| crystal | symmetry | case | functional | remark | cell volume per atom [Å3/atom] |
|---|---|---|---|---|---|
| tetragonal AgHg2AlTe4 | I-42m | under 1.5 GPa | HSEsol | - | 30.9 |
| Ga4CO4 | I-4 | - | HISS | - | 12.8 |
| trigonal SrMg2P2 | P-3m1 | - | LDA | - | 22.3 |
| cubic YLu3Ni4Sb4 | P-43m | - | r²SCAN+rVV10 | - | 20.1 |
| MnCo5 | P-62m | - | PBEsol | doubtful | 10.2 |
| cubic CdHg3O4 | Pm-3m | - | rMS-RPBEl | - | 14.6 |
| monoclinic NaAuBaTe2 | P2/c | - | PET-OMat-S (machine-learned potential) | - | 37.0 |
| tetragonal CaIrSn | P4/nmm | under 3 GPa | r²SCAN | - | 22.3 |